Computed values

compound, symmetry, system, method, remark, result
gaseous Al(C2H5)F2, -, 10 Pa in 100 Pa of N2, unimolecular rate theory on PBE0-D3(BJ), the same calculation in ωB97M-V missed its lab check on main-group rates, "log10 of the total unimolecular decomposition rate constant in s⁻¹ at 100 °C, one-step channels -10.4; log10 of the total unimolecular decomposition rate constant in s⁻¹ at 200 °C, one-step channels -5.6; log10 of the total unimolecular decomposition rate constant in s⁻¹ at 300 °C, one-step channels -2.4; log10 of the total unimolecular decomposition rate constant in s⁻¹ at 400 °C, one-step channels -0.1; thermal decomposition temperature, defined by k = 0.01 s⁻¹ for total one-step unimolecular decomposition 315 °C"
an isolated pair of neutral Ca and Te atoms, -, "lowest electronic state found, relative to the separate atoms", scalar-relativistic r2SCAN, not checked against measurements, E_int at R = 2 Å 1.676 eV; E_int at R = 2.2 Å -1.354 eV; E_int at R = 2.4 Å -2.716 eV
gaseous Ru(hfac)2(CO)2, -, hfac: hexafluoroacetylacetonate, ωB97M-V//PBE0-D3(BJ), -, ground-state spin multiplicity (2S+1) 1
perovskite CaTiO3 supercell of 8 formula units with 1 Ti vacancy and 2 O vacancies, -, "lowest arrangement found, stress-free, space group P1, pseudocubic axes a ≤ b ≤ c", DFT (LDA), not checked against measurements, lattice parameter a 3.741 Å; cell parameter along the b axis 3.756 Å; lattice parameter c 3.800 Å; V_cell/Z 53.39 Å³; mean angle subtended at a shared anion by adjacent octahedral cations 153.3 °; maximum angular distortion of the unit cell from 90° 0.2 °
gas-phase reaction ZnMeEt → ZnHMe + C2H4, -, -, r2SCAN-D4//PBE0-D3(BJ), not checked against measurements, one-step activation enthalpy at 298 K 175.3 kJ mol⁻¹
"acetylacetone (enol) adsorbed on hydroxylated α-Al2O3(0001), with 15.3 bridging OH per nm²", -, "coverage 0.73 per nm², intact", RPA+rSE@PBEsol//r2SCAN+rVV10, not checked against measurements, adsorbate binding energy E_b (more negative = stronger binding) -0.77 eV
pristine Ru(0001), -, "reaction C2H3O2* + H2O → AcOH + OH* at a full inhibitor layer of acetic acid (bound by AcOH → C2H3O2* + ½ H2; 7.6 per nm²), 1.57 nm² cell", RPBE//r2SCAN+rVV10, r2SCAN+rVV10 missed its lab check on layers' densities and losses, transition-state energy referenced to the reactants at infinite separation 1.77 eV; reaction energy from the separated reactants to the adsorbed products 1.64 eV; ΔE_r for non-interacting reactants going to non-interacting products 0.39 eV; desorption energy E_des of the gas-phase product -1.25 eV
NH2-terminated α-cristobalite SiO2(101) (4.9 NH2/nm²), -, "band of the N-H stretch of weakly hydrogen-bonded NH bonded to two Si (one mode per cell) at the reacting site after the step N-H* + SiMe3(NMe2) → N-SiMe3* + HNMe2, 1.6 nm² cell", r2SCAN+rVV10, one of several forms of this termination; the product may have lower forms, average length of the bonds undergoing the stretching vibration 1.022 Å; longitudinal Cartesian force constant between the bonded atoms 38.8 eV/Å²; H-bond length d(H···N) 2.42 Å
calcium iridium germanide (CaIr2Ge2), "I4/mmm, tetragonal", r2SCAN structure, PBEsol + Boltzmann transport with a constant mean free path, not checked against measurements, "three-axis-averaged transverse orbital Δρ/ρ(0) at Bℓ = 100 T nm (ℓ the mean free path) 0.49 %; three-axis-averaged transverse orbital Δρ/ρ(0) at Bℓ = 1000 T nm (ℓ the mean free path) 17 %; longitudinal Lorentz-force magnetoresistance Δρ/ρ_0 (three-axis mean, B × mean free path = 100 T nm) 0.17 %; longitudinal Lorentz-force magnetoresistance Δρ/ρ_0 (three-axis mean, B × mean free path = 1000 T nm) 7.9 %"
N on O's site in amorphous InGaZnO4 of low density (5.24 g/cm³), -, "at an O site originally bonded to Zn at 2.02 Å, Zn at 2.04 Å, In at 2.22 Å, In at 2.23 Å, Fermi level at the conduction band minimum, against ½N2 and ½O2", DD-PBE0, "a learned potential made the glass; not checked against measurements, and a related check on crystals missed; a single hole may be bound too weakly; one site in one model", E_f (q = 0) 4.87 eV
polar orthorhombic (Pca21) HfO2 with Y on 12.5% of the cation sites and Nb on 12.5% of the cation sites, -, "stress-free, one quasi-random Hf24Y4Nb4O64 cell", r2SCAN+rVV10, -, mass density 9.335 g/cm3; effective polar optical phonon frequency 296 cm-1
short-circuited TaN(111)/Zn0.67Mg0.33O(0001)/TaN(111) capacitor with a wurtzite film and N-terminated electrodes, -, "8 cation planes thick, ordered alloy with zigzag chains of the rarer cation, rock-salt TaN strained to fit the film, abrupt single-domain model, planes counted from the interface that the polarization points away from", r2SCAN+rVV10, not checked against measurements; an electrode reconstructed, electronic density of states D(E_F) in cation layer 1 0.0066 per eV per cation; electronic density of states D(E_F) in cation layer 2 0.0030 per eV per cation; electronic density of states D(E_F) in cation layer 3 0.0031 per eV per cation; electronic density of states D(E_F) in cation layer 4 0.0024 per eV per cation; electronic density of states D(E_F) in cation layer 5 0.0016 per eV per cation; electronic density of states D(E_F) in cation layer 6 0.00085 per eV per cation
initially bare Y2O3(111) slab in the bixbyite structure with 1.5 O/nm² removed and 2 Cl added in place of each, -, 1.94 nm² cell, RPBE//r2SCAN+rVV10, -, "change in the vacuum level from the unmodified surface, with potentials aligned deep in the slab 0.94 eV"
"CoCp(CO)2 adsorbed on Ge(100)-(2×1), with one Cl on each dimer atom", -, "coverage 0.78 per nm², intact", r2SCAN+rVV10, -, energy cost of deforming the surface to its adsorbed geometry 0.01 eV; adsorbate strain energy (distortion/interaction analysis) 0.00 eV; adsorbate-surface interaction energy relative to the deformed fragments -0.48 eV; nonlocal dispersion contribution to the adsorption energy -0.30 eV
"tBuNH2 adsorbed on fluorinated monoclinic HfO2(-111), with 18.3 F per nm²", -, "coverage 0.76 per nm², intact", r2SCAN+rVV10, "the surface is metastable, as it has a lower form; a bond of the surface opens", energy cost of deforming the surface to its adsorbed geometry 1.00 eV; adsorbate strain energy (distortion/interaction analysis) 0.11 eV; adsorbate-surface interaction energy relative to the deformed fragments -2.65 eV; nonlocal dispersion contribution to the adsorption energy -0.46 eV
Pt5Ga3, Cmmm, "r2SCAN structure, axes c < a < b", hybrid DFT (HSE06), the lattice has imaginary phonons at 295 K in one or more functionals, Fermi velocity averaged over the Fermi surface 8.20 ×10⁵ m/s
thermally activated ALD of rhodium on Rh(211) with [RhCp(η4-butadiene)] in the first half-cycle and HCOOH in the second, -, "doses: 10 Pa for 2 s then 100 Pa for 10 s, with 5 s purges", a mean-field microkinetic model on rev-vdW-DF2 (worse than guessing on published processes), "this model missed its lab check; every site acts as a step edge in the model; the precursor already loosens a ligand as it lands; the model has no sink for the precursor's carbon, so any that stays limits growth; self-limited growth, with solid C favoured; the cycles swing, perhaps falsely, and their mean is taken", net Rh growth per cycle at 300 °C 0.22 atoms/nm²
N atom in an interstitial site at the Σ5 (310) symmetric tilt grain boundary with tilt axis [001] in fluorite NiSi2, -, one solute atom per 0.92 nm², RPBE, not checked against measurements; the fracture surfaces are metastable; the cut leaves faces that lie above the crystal's plain ones, "Rice-Wang change in cleavage work per impurity atom (negative when embrittling), impurity at its minimum-energy site on either cleaved surface -0.58 eV"
reaction [Ta(C2O4)(OH)3(H2O)] + C2H2O4 ⇌ [TaO(C2HO4)(C2O4)(H2O)2] + H2O in aqueous solution, -, "ligand, in any protonation state: oxalate", PBE0-D3(BJ)/SMD//B3LYP-D4 with 12 explicit outer waters, "not checked against measurements, and ωB97M-V/SMD's mean absolute error on binding constants is 1.8 log units", logarithm of the equilibrium constant (log_10 K) at 25 °C 2.7
β-Si3N4(0001) surface with 6.0 NH2/nm² and 6.0 NH/nm², -, "reaction N-AlEt2* + NH3 → N-AlEt(NH2)* + C2H6 (co-reactant's ligand exchange; following N-H* + AlEt3 → N-AlEt2* + C2H6; the grafted Al is bonded to one N and two NH2 of the surface), 1.50 nm² cell", transition-state theory on RPBE//r2SCAN+rVV10, r2SCAN+rVV10 missed its lab check on barriers; a higher saddle may lie on the way; a lower path may exist, log10 of the gas-surface reaction rate in s⁻¹ per free site at a reactant gas pressure of 1 Torr and 100 °C -21.6; log10 of the gas-surface reaction rate in s⁻¹ per free site at a reactant gas pressure of 1 Torr and 200 °C -16.6; log10 of the gas-surface reaction rate in s⁻¹ per free site at a reactant gas pressure of 1 Torr and 300 °C -13.3; log10 of the gas-surface reaction rate in s⁻¹ per free site at a reactant gas pressure of 1 Torr and 400 °C -10.9
rutile TiO2, P42/mnm, "vacancy of Ti next to interstitial H, charge -3, atom: O with 1 H at 0.98 Å and 2 Ti at 1.97 to 2.01 Å, 1.0 Å from the defect", DFT (r2SCAN), -, ground-state q_Bader(O) -1.27 e; O Bader charge variation ΔQ with respect to the perfect lattice -0.10 e
SiH2Cl2* on Si-terminated TiSi(210) (cell axes b < c < a), -, -, detailed balance with unit sticking on rev-vdW-DF2, this method missed its lab check on binding energies, log10 k_des(200 °C) in s⁻¹ 1.3; log10 k_des(300 °C) in s⁻¹ 4.0; log10 k_des(400 °C) in s⁻¹ 5.9
"fluorinated β-Ga2O3(010), θ(F) = 11.6 nm⁻²", -, "reaction Ga* + F* + Hacnac(g) → Ga(acnac)* + HF(g) (acnac = 4-iminopent-2-en-2-olate) at a top Ga atom (originally bonded to 3 F and 2 O), 1.37 nm² cell", r2SCAN+rVV10, "not checked against measurements; the surface is metastable, as it has a lower form", reaction energy of the ligand's uptake -1.35 eV
O–Si bond scission of SiO* to O* + Si* over the Al/Ir termination of IrAl(110), -, -, harmonic transition-state theory on optB88-vdW//rev-vdW-DF2, "the same calculation in rev-vdW-DF2 missed its lab check on barriers; a pose that displaces a surface atom is lower; only an estimate, as no saddle converged", log10 k_fwd (s⁻¹) at 200 °C 8.3; log10 k_fwd (s⁻¹) at 300 °C 9.0; log10 k_fwd (s⁻¹) at 400 °C 9.5
YF3(010), -, "reaction Y(hfac)2* + F* → Y vacancy + YF(hfac)2(g) at a top Y atom (originally bonded to 8 F), 1.66 nm² cell", HSE06-D3(BJ)//r2SCAN+rVV10, not checked against measurements; a state may be metastable, etch product desorption energy 4.81 eV
aqueous oxidation of the Si-H bond of Si-H on the dimer of a nine-atom cage cut from Si(100) and capped with H (a cluster model of silicon) by HO2⁻, -, "3 further explicit waters, etchant at 1 mol/L, multistep oxidation", ωB97M-V/SMD//B3LYP-D4, "this method missed its lab check; probably too high, as this functional overestimates saddles with a long O-O bond", "electronic energy of the second transition state relative to the separated reactants (H-O forms, Si-H breaks, O-O breaks and H transfer) 36.1 kJ/mol"
isolated neutral Nb–Cs diatomic system, -, "lowest electronic state found, the interaction energy over the bare nuclei's repulsion", scalar-relativistic r2SCAN, not checked against measurements, screening function of the repulsive pair potential at 0.35 Å 0.0926; screening function of the repulsive pair potential at 0.4 Å 0.0728; screening function of the repulsive pair potential at 0.45 Å 0.0589; screening function of the repulsive pair potential at 0.5 Å 0.0487; screening function of the repulsive pair potential at 0.6 Å 0.0336; screening function of the repulsive pair potential at 0.7 Å 0.0229
a-Ga-Zn-O (cation ratio Ga:Zn = 2:1), -, "Ga atom (bonded to 4 O; 3.33 Å from the defect) at an O vacancy (charge 0; the missing O was bonded to 3 Ga; nearest metals Ga at 1.4 Å, Ga at 1.6 Å, Ga at 2.3 Å, Zn at 3.2 Å and Ga at 3.3 Å)", HSE06 on r2SCAN geometries, such values missed their lab check; a learned potential made the glass, C_Q(⁷¹Ga) -15.4 MHz
2H-tungsten diselenide, -, bromine atom occupying a selenium lattice site, DD-RSH-CAM, not converged with the cell's size; this method missed its lab check on levels, ZPL energy for hole capture by the 0 charge state 1.23 eV; reorganisation energy λ for hole capture by a centre of charge 0 0.13 eV; mean energy of the phonons coupled to hole capture by a centre of charge 0 23 meV; lower-bound Huang-Rhys factor for capture of a hole by the defect with charge 0 5.6; classical hole capture barrier from the configuration coordinate diagram (initial charge 0) 2.39 eV; emission peak energy for radiative hole capture in charge state 0 1.10 eV
Ge-for-Si substitution near the interface of a-SiO2 capping a-InGaZnO4 (model 2), -, 2.5 Å into the amorphous SiO2 from interface 1, DFT (r2SCAN), one site in one model; shallow levels aren't counted, Fermi-level-independent charge state in the band gap of amorphous InGaZnO4 0.00 e
gaseous W(C6H6), -, name: (benzene)tungsten, binary-encounter-Bethe (BEB) theory on Hartree-Fock orbitals with an ωB97M-V threshold, not checked against measurements; Hartree-Fock's electronic state may differ from DFT's; a ground state's spin is unsure, Maxwell-averaged electron ionisation rate coefficient ⟨σv⟩ at T_e = 2 eV 3.2e-15 m³/s; Maxwell-averaged electron ionisation rate coefficient ⟨σv⟩ at T_e = 3 eV 1.3e-14 m³/s; Maxwell-averaged electron ionisation rate coefficient ⟨σv⟩ at T_e = 5 eV 5.1e-14 m³/s; Maxwell-averaged electron ionisation rate coefficient ⟨σv⟩ at T_e = 10 eV 1.8e-13 m³/s
isolated neutral K–Ti diatomic system, -, "lowest electronic state found, spin-unrestricted", scalar-relativistic ωB97M-V, unlike r2SCAN's, N_α − N_β at R = 0.3 Å 1